Crystal, Space group, System, Method, Result
Cu9Co8Se16, I-42m, -, DFT-r2SCAN, shear modulus 23 GPa; modulus of elasticity 59 GPa
trigonal Cu3Sb2, "P3, No. 143", -, r2SCAN+rVV10, atomic volume 19.0 Å³ per atom
monoclinic YAu2InSe5, "P21/m, No. 11", -, r2SCAN+rVV10, computed minimum direct band gap 0.17 eV
monoclinic Zn3O2S, "P21, No. 4", -, r2SCAN+rVV10, atomic volume 14.3 Å³ per atom
(0001) rhombohedral BSe surface, "R-3m, No. 166", -, r2SCAN+rVV10, VBM depth below vacuum 5.43 eV
orthorhombic BeMo2O4, "Ima2, No. 46", -, r2SCAN+U, shear modulus 100 GPa; modulus of elasticity 253 GPa
monoclinic Nb2Rh2B3, "C2/c, No. 15", -, DFT-r2SCAN, atomic volume 11.2 Å³ per atom
tetragonal Sc4RuIrCuCd, "P4/mmm, No. 123", -, r2SCAN+rVV10, bulk modulus B_0 120 GPa
hexagonal W2Re3Os4B, "P63/mmc, No. 194", spin polarisation off, DFT-r2SCAN, mass per unit volume 20.39 g/cc; crystal binding energy relative to isolated atoms 7.63 eV atom⁻¹; Fermi-level density of states 0.536 per eV per atom
tetragonal MnTiN, "P4/mmm, No. 123", -, DFT-r2SCAN, atomic volume 11.3 Å³ per atom
monoclinic K4Ti5(CN2)10, "C2/m, No. 12", "double counting: fixed, bands: r2scan, kelvin: 600", r2SCAN+DMFT at 600 K with a fixed double counting, magnetic-ion PDOS normalized to the total DOS at the poorer DMFT gap edge (0 when the gap is absent or determined by a wide band) 0.00 %
rhombohedral CaZrO, "R3m, No. 160", -, DFT-r2SCAN, formation enthalpy -2.09 eV atom⁻¹